First-principles data

## unsupported 12-cation-layer HfO₂ (110) slab cleaved from the tetragonal P42/nmc phase, indices defined for lattice constants 3.6, 3.6, 5.2 Å, nothing adsorbed
r²SCAN+rVV10 results
remark: not checked against measurements; it may have no barrier to the lower form; only metastable
modulus of the in-plane polar displacement u_IP (cations relative to anions, slab centre): 0.061 Å
out-of-plane cation–anion polar displacement magnitude δ_⊥ at the film center: 0.000 Å

## unsupported slab model of β-Ga₂O₃(001) built from 5 cation layers of the C2/m crystal, indices defined for lattice constants 12.2, 3.0, 5.8 Å, nothing adsorbed
r²SCAN+rVV10 results
remark: not checked against measurements
modulus of the in-plane polar displacement u_IP (cations relative to anions, slab centre): 0.053 Å
out-of-plane cation–anion polar displacement magnitude δ_⊥ at the film center: 0.008 Å